PBEsol run on tetragonal (P42/nmc) ZrO2 with Al on 3.12% of the cation sites, Ga on 3.12% of the cation sites and compensating vacancies on 1.56% of the O sites, stress-free, one quasi-random Zr30AlGaO63 cell (remark: the same calculation in r2SCAN+rVV10 missed its lab check) finished: E − E_Pca2_1 = -5.1 meV per formula unit
ωB97M-V//r2SCAN+rVV10 run on H2Se adsorbed on bare Ge(100), with buckled dimers (p(2×2)), coverage 0.78 per nm², intact (remark: the same calculation in r2SCAN+rVV10 missed its lab check; at best metastable, as a reacted form is lower in r2SCAN+rVV10) finished: adsorption energy E_ads (negative = exothermic) = -0.82 eV
optB88-vdW//rev-vdW-DF2 run on H loss from CH₂NH* to give CHNH* and H* on the N-terminated (101̄1) facet of epsilon-TaN (remark: not checked against measurements) finished: ΔrE for separately adsorbed species = -0.63 eV
LAK on r2SCAN geometries run on amorphous InGaZnO4 (cooled at 3 K/ps), Zn atom (neighbours O at 1.93, 1.94 and 1.97 Å; H at 1.69 Å; nearest metal Zn at 2.79 Å; 1.69 Å from the defect) at an O vacancy holding one H (charge +1; as H on metal; the missing O was bonded to 1 In, 1 Ga and 1 Zn; nearest metals In at 1.7 Å, Ga at 2.1 Å, Zn at 2.2 Å, Zn at 2.8 Å and Ga at 3.0 Å) (remark: such values missed their lab check; a learned potential made the glass; the sign means little, as η is near 1) finished: ⁶⁷Zn quadrupole coupling C_Q (eQV_zz/h) = -9.7 MHz, EFG asymmetry parameter η = 0.89
HSE06 on r2SCAN+rVV10 geometries run on Pca2₁ HfO₂ with 6.25% Sc on cation sites, compensated by vacancies on 1.56% of O sites, zero stress, single Hf₃₀Sc₂O₆₃ SQS, homogeneous polarization switching via the tetragonal phase finished: computed band gap (at the transition state) = 5.69 eV
rev-vdW-DF2//r2SCAN+rVV10 run on F-bearing a-SiO₂ + 0.7 HF(ads)/nm² in a rearranged geometry, 1.45 nm² supercell (remark: a rebuilt layer, which a real surface needn't reach; one patch of a glass that a learned potential made) finished: vacuum potential energy step change from the unmodified surface, relative to the deep-slab potential = -0.23 eV
HSE06 + one-dimensional multiphonon theory run on cubic diamond (carbon), Os on a lattice site, spin-polarized, total moment 0 μB at charge state 0 and 1 μB at charge state -1 (remark: such values missed their lab check badly, and real capture can be far faster) finished: σn (direct multiphonon, 300 K, q = 0) = 1.3e-14 cm², σn (direct multiphonon, 150 K, q = 0) = 2.3e-14 cm², σn (direct multiphonon, 450 K, q = 0) = 8.9e-15 cm², electron capture coefficient Cn at 300 K by direct multiphonon capture, initial charge state 0 = 2.2e-07 cm³/s, activation energy of the electron capture cross-section near 300 K, charge state 0 = -0.02 eV
PBE0-D3(BJ)//ωB97X-D3(BJ) run on gaseous TaF(NH2)⁺, triplet, cation of: amidofluorotantalum (remark: the singlet is spin-contaminated, so the true gap is probably about twice this; a ground state's spin is unsure) finished: relative electronic energy of the singlet (triplet = 0) = 0.15 eV
HSE06 on r2SCAN geometries run on a-In-Zn-O (cation ratio In:Zn = 1:5), O atom (bonded to 1 In and 3 Zn; 3.46 Å from the defect) at an O vacancy holding one H (charge +1; as H on metal; the missing O was bonded to 4 Zn; nearest metals Zn at 2.0 Å, Zn at 2.1 Å, Zn at 2.2 Å, Zn at 2.6 Å and Zn at 3.6 Å) (remark: such values missed their lab check; a learned potential made the glass; includes a lasting rearrangement of the glass) finished: C_Q(¹⁷O) = 5.90 MHz
r2SCAN+rVV10 run on Si(111) with every top Si atom bearing a single H, etch step (*Si)SiF3 + HCl(g) → *SiH + SiClF3(g) (HCl breaking the last Si-Si back bond; once the site has reacted with 2 HF), 1.15 nm² supercell (remark: not checked against measurements; other bonds change too; the product probably lies well above its usual form) finished: reaction energy from the separated reactants to the separated products = -0.37 eV
PBEsol on rescaled r2SCAN geometries run on nickel disilicide in No. 225, free-standing (110) nanofilm (thickness 3.05 nm), 16 monolayers, 300 K, transport along [11̄0] (remark: not checked against measurements) finished: ballistic-limit G/W (chemical potential shift Δμ = -0.2 eV) = 16.5 G₀/nm, ballistic-limit G/W (chemical potential shift Δμ = -0.1 eV) = 17.0 G₀/nm, ballistic-limit G/W (chemical potential shift Δμ = +0.1 eV) = 18.0 G₀/nm, ballistic-limit G/W (chemical potential shift Δμ = +0.2 eV) = 21.6 G₀/nm
ωB97M-V//PBE0-D3(BJ) run on gas-phase reaction TeHF → TeH + F (remark: spin-orbit coupling is treated only roughly) finished: BDE at 298 K = 331.1 kJ/mol, ΔG_rxn at 298 K and 1 bar = 298 kJ/mol, ΔG_rxn at 500 K and 1 bar = 275 kJ/mol, ΔG_rxn at 700 K and 1 bar = 252 kJ/mol
HSE06 on r2SCAN geometries run on amorphous In-Ga-Zn oxide (In:Ga:Zn = 4:2:3), Zn atom (neighbours O at 1.91, 2.02, 2.14 and 2.22 Å; H at 1.76 Å; nearest metal Zn at 2.72 Å; 1.76 Å from the defect) at interstitial H (charge -1; as H on metal; nearest metals Zn at 1.8 Å, In at 1.9 Å, Zn at 3.0 Å, Zn at 3.1 Å and In at 3.2 Å) (remark: such values missed their lab check; a learned potential made the glass; usually not the lowest form at this charge) finished: ⁶⁷Zn quadrupole coupling C_Q (eQV_zz/h) = -23.7 MHz, EFG asymmetry parameter η = 0.64
LC-ωPBE-D3(BJ)/SMD//B3LYP-D4 with no outer waters run on ligand exchange [Al(H₂O)₆]³⁺ + F⁻ → [AlF(H₂O)₅]²⁺ + H₂O in water (remark: the same calculation in ωB97M-V/SMD missed its lab check; the method's mean absolute error on like measurements is 8.8 log units) finished: log stability constant (log₁₀ K) at 25 °C = 24.6
LAK on r2SCAN geometries run on non-crystalline In–Ga–Zn oxide with [In]:[Ga]:[Zn] = 1:3:6, O vacancy (charge +1) (remark: not checked against measurements; a learned potential made the glass; such forms are almost never the stable ones; some sites may ionize in a larger cell) finished: rms width of the whole ESR spectrum from In, Ga and H hyperfine splittings (mean of 37 sites) = 88.0 mT, narrowest overall EPR linewidth (standard deviation) from In, Ga and H hyperfine interactions across 37 sites = 2.6 mT, rms width of the whole ESR spectrum from In, Ga and H hyperfine splittings (largest of 37 sites) = 602.5 mT, 1σ variation in the total rms hyperfine broadening of the ESR spectrum by In, Ga and H nuclei over 37 sites = 124.8 mT
ωB97X-D3(BJ) run on gaseous GeClBr3⁺, doublet, cation of: tribromochlorogermane finished: minimum Hirshfeld spin population on any Br atom = -0.01, highest Br Hirshfeld spin population = 0.50
HSE06 run on B-tantalum pentoxide, As dopant on a Ta site finished: r_min(As–O), charge state q = +2 = 1.71 Å, Δr(As) from the lattice site, q = +2 = 0.19 Å, r_min(As–O), charge state q = +1 = 1.81 Å, Δr(As) from the lattice site, q = +1 = 0.24 Å, r_min(As–O), charge state q = 0 = 1.76 Å, Δr(As) from the lattice site, q = 0 = 0.13 Å
HSE06 run on beta-silicon nitride in No. 176, C dopant on a N site adjacent to an O interstitial, charge 0, spin 1/2, on the N site with 3 Si at a mean 1.74 Å, about Cs symmetry, nucleus: N with 3 Si at 1.72 to 1.74 Å, 4.01 Å from the atom with the most spin, mean of 2 alike finished: p-projected spin magnetization within the atom's PAW sphere = 0.009 electrons
r2SCAN+rVV10 run on perovskite (SrTiO₃)_8 cell with Y occupying 1 and Nb occupying 1 of the Ti positions, lowest-energy configuration found, zero stress, space group P1 (remark: not checked against measurements) finished: average Y bond length = 2.178 Å, min. Y bond length = 2.159 Å, ECN of Y = 6, maximum Y displacement from the ideal position = 0.05 Å, maximum O displacement from the ideal position = 0.53 Å
r²SCAN run on alumina in No. 167, corundum structure, uniaxial strain perpendicular to (101̄0), in-plane lattice parameters fixed finished: deformation energy ΔE at 1.2% strain in tension = 1.9 meV atom⁻¹, deformation energy ΔE at 3% strain in tension = 11.2 meV atom⁻¹, deformation energy ΔE at 6% strain in tension = 42.2 meV atom⁻¹, deformation energy ΔE at 9% strain in tension = 88.5 meV atom⁻¹, deformation energy ΔE at 12% strain in tension = 145.5 meV atom⁻¹, deformation energy ΔE at 13.4% strain in tension = 173.5 meV atom⁻¹
r2SCAN+rVV10 run on a free-standing (101) film of 3 cation layers cut from tetragonal (P42/nmc) ZrO2, indexed on a 3.6 × 3.6 × 5.2 Å cell, bare (remark: not checked against measurements) finished: cation Bader charge averaged over cation layer 1 on both sides (layer 1 = outermost) = 2.67 e, cation Bader charge averaged over cation layer 2 on both sides (layer 1 = outermost) = 2.70 e
r2SCAN molecular dynamics run on aluminum nitride in No. 186, primary knock-on nitrogen atom, wurtzite phase, primary knock-on atom with 4 Al nearest neighbors, 192-atom simulation cell, T = 0 K, initial velocity along [0.11 0.08 -0.19 -1], 10° from the vector to a nearest neighbor, aimed 0.3 Å wide of the Al atom 1.9 Å ahead, one 51.4 eV recoil event finished: kinetic energy of the primary knock-on atom at 2.54 fs = 40.42 eV, kinetic energy of the primary knock-on atom at 3.41 fs = 27.12 eV, kinetic energy of the primary knock-on atom at 5.44 fs = 5.20 eV, kinetic energy of the primary knock-on atom at 8.32 fs = 11.68 eV, kinetic energy of the primary knock-on atom at 12.07 fs = 10.90 eV, kinetic energy of the primary knock-on atom at 17.76 fs = 6.62 eV
r2SCAN+rVV10 run on a free-standing (100) film of 6 cation layers cut from rutile (P42/mnm) TiO2, at -2% biaxial strain, bare (remark: not checked against measurements) finished: E_surf (mean of both faces, relative to the equally strained crystal) = 1.20 J/m2, absolute difference in E_vac between the top and bottom surfaces = 0.01 eV
transition-state theory with Eckart tunneling on CCSD(T)//ωB97X-D3(BJ) run on the gas-phase abstraction AlF3 + SiH3 → AlF2 + SiH3F (remark: this method's rates of abstraction were about tenfold off measurements) finished: log₁₀ of the rate coefficient in cm³ molecule⁻¹ s⁻¹ at 100 °C in the high-pressure limit = -16.0, log₁₀ of the rate coefficient in cm³ molecule⁻¹ s⁻¹ at 200 °C in the high-pressure limit = -15.3, log₁₀ of the rate coefficient in cm³ molecule⁻¹ s⁻¹ at 300 °C in the high-pressure limit = -14.8, log₁₀ of the rate coefficient in cm³ molecule⁻¹ s⁻¹ at 400 °C in the high-pressure limit = -14.4
ωB97M-V//ωB97X-D3(BJ) run on O⁻ formation from gas-phase ReOBr⁻ by neutral loss of ReBr (remark: not checked against measurements; includes a large, rough spin-orbit shift; a ground state's spin is unsure) finished: fragmentation energy at 0 K = 7.41 eV
r2SCAN+rVV10 run on tetragonal (P42/nmc) HfO2 with In on 6.25% of the cation sites and Nb on 6.25% of the cation sites, stress-free, one quasi-random Hf28In2Nb2O64 cell (remark: not checked against measurements; the tetragonal cell is distorted, and is tetragonal only on average) finished: direction-averaged optical permittivity = 4.80
optB88-vdW//rev-vdW-DF2 run on Ru(acac)2(CO)2 adsorbed on Ru(0001) precovered with 1.9 acac per nm², 1.59 nm² cell, acac: acetylacetonate (remark: the same calculation in rev-vdW-DF2 missed its lab check on clean surfaces) finished: E_ads (negative if bound) = -2.37 eV, ΔΔE_ads vs. clean surface (positive = weaker binding) = 0.39 eV
ωB97M-V/SMD//B3LYP-D4 run on the fifth transition state in the aqueous cleavage of the Si-N bond of Si(NH2)2-NH in the ring Si(NH2)2NH(SiH2NH) (a cluster model of silicon nitride) by acid hydrolysis with H3O⁺, 3 further explicit waters, etchant at 1 mol/L, associative path; at this point: Si-N breaks finished: bond order (Wiberg) of the Si–N linkage to the departing fragment = 0.21, IAO partial charge of the central Si = 1.77 e, intrinsic atomic orbital (IAO) charge of the departing nitrogen = -0.99 e
PW6B95-D3(BJ)//ωB97X-D3(BJ) run on reactant complex (RC) of the protolysis WO₂Cl₂(g) + CH₃OH(g) → WO₂(CH₃O)Cl(g) + HCl(g), 2S+1 = 1 (remark: not checked against measurements) finished: relative enthalpy ΔH at 298 K (isolated reactants taken as zero) = -48.2 kJ/mol
r2SCAN on r2SCAN+rVV10 geometries run on clean (110) surface of molybdenum, surface Mo atom (bonded to H and 10 Mo; level with the adsorbate-free surface's top heavy atom) beside reacted AlHMe2 (split into CH3Al (on Mo), H (on Mo) and CH3 (on Mo)), areal coverage of 0.89 per square nanometer (remark: other products may be lower) finished: Bader effective charge of molybdenum in the ground state = 0.08 e, Bader atomic charge q(Mo) in the core-hole final state, hole charge counted = -0.35 e
r²SCAN run on an O vacancy with added 2 F near the interface of amorphous HfO2 on amorphous InGaZn4O7, 2.7 Å into the amorphous InGaZn4O7 from interface 1 (remark: one site in one model; shallow levels aren't counted; includes a wider rearrangement of the stack) finished: q for E_VBM ≤ EF ≤ E_CBM in a-InGaZn₄O₇ = 0.00 e
optB88-vdW//rev-vdW-DF2 run on the reaction CH3NCH2* → CH2NCH2* + H* on Si-terminated PtSi(011) (axes b < a < c) (remark: the same calculation in rev-vdW-DF2 missed its lab check; the barrier may be too low, as DFT didn't follow the whole path) finished: Ea from the adsorbed reactant = 1.19 eV, energy of the activated complex relative to the reactant in the gas phase = -0.78 eV